DFT results

Calculations on a Ga atom (bonded to 4 O; 2.31 Å from the defect) at interstitial H (charge +1; as a hydroxyl; nearest metals Ga at 2.3 Å, In at 2.4 Å, Ga at 2.5 Å, In at 2.7 Å and Ga at 2.8 Å) in amorphous In-Ga oxide (In:Ga = 1:5) with r²SCAN (remark: such values missed their lab check; a learned potential made the glass) yield a ⁷¹Ga quadrupole coupling C_Q (eQV_zz/h) of 27.0 MHz and a η_Q of 0.05.
Calculations on a Ga atom (bonded to 4 O; 2.34 Å from the defect) at interstitial H (charge +1; as a hydroxyl; nearest metals Ga at 2.3 Å, In at 2.6 Å, In at 2.7 Å, In at 2.9 Å and In at 2.9 Å) in amorphous In-Ga-Zn-O (In:Ga:Zn = 2:3:1) with HSE06 on r²SCAN geometries (remark: such values missed their lab check; a learned potential made the glass) yield a ⁷¹Ga quadrupole coupling C_Q (eQV_zz/h) of 19.6 MHz.
Calculations on a Ga atom (bonded to 5 O at 1.86 to 1.99 Å) in amorphous Ga-Zn oxide (Ga:Zn = 1:1) (defect-free, quenched sample 8) with HSE06 on r²SCAN geometries (remark: such values missed their lab check; a learned potential made the glass) yield a ⁷¹Ga quadrupole coupling C_Q (eQV_zz/h) of 11.5 MHz.
Calculations on a Ga atom (neighbours O at 1.85, 1.89, 1.94 and 2.00 Å; H at 1.63 Å; nearest metal Ga at 3.09 Å; 1.63 Å from the defect) at interstitial H (charge -1; as H on metal; nearest metals Ga at 1.6 Å, Zn at 1.8 Å, Ga at 2.8 Å, Ga at 2.9 Å and Ga at 3.0 Å) in amorphous In-Ga-Zn-O (In:Ga:Zn = 1:4:1) with LAK on r²SCAN geometries (remark: such values missed their lab check; a learned potential made the glass; usually not the lowest form at this charge) yield a ⁷¹Ga quadrupole coupling C_Q (eQV_zz/h) of 22.1 MHz and a η_Q of 0.77.
With r²SCAN, we obtain for a Ga atom (bonded to 4 O; to 5 O without the defect; 2.36 Å from the defect) at an O vacancy (charge +2; the missing O was bonded to 3 Ga; nearest metals Ga at 2.4 Å, Ga at 2.7 Å, Ga at 2.8 Å, Ga at 3.0 Å and Ga at 3.0 Å) in amorphous Ga2O3 (remark: such values missed their lab check; a learned potential made the glass) a ⁷¹Ga quadrupole coupling C_Q (eQV_zz/h) of -13.0 MHz and a η_Q of 0.52.
Calculations on a Ga atom (bonded to 4 O at 1.80 to 1.88 Å) (the higher in coupling of 2 such) in amorphous GaZnO_x (Ga/Zn = 1/2) (melt-quench model no. 3, without defects) with HSE06 on r²SCAN geometries (remark: such values missed their lab check; a learned potential made the glass) yield a ⁷¹Ga quadrupole coupling C_Q (eQV_zz/h) of -10.2 MHz.
With HSE06 on r²SCAN geometries, we obtain for a Ga atom (bonded to 5 O; 2.42 Å from the defect) at interstitial H (charge -1; as a hydroxyl; nearest metals Ga at 2.4 Å, Ga at 2.6 Å, Ga at 2.7 Å, Zn at 3.0 Å and Ga at 3.2 Å) in amorphous GaZnO_x (Ga/Zn = 5/1) (remark: such values missed their lab check; a learned potential made the glass; metals trap two of the electrons) a ⁷¹Ga quadrupole coupling C_Q (eQV_zz/h) of -21.9 MHz.
With LAK on r²SCAN geometries, we obtain for a Ga atom (with a share of the trapped electrons; neighbours O at 1.92, 1.94 and 1.95 Å; nearest metal Ga at 2.68 Å; 1.64 Å from the defect) at an O vacancy (charge 0; the missing O was bonded to 3 Ga; nearest metals Ga at 1.5 Å, Ga at 1.6 Å, Ga at 2.6 Å, In at 3.1 Å and Ga at 3.4 Å) in amorphous InGaO_x (In/Ga = 1/2) (remark: such values missed their lab check; a learned potential made the glass) a ⁷¹Ga quadrupole coupling C_Q (eQV_zz/h) of -24.1 MHz and a η_Q of 0.72.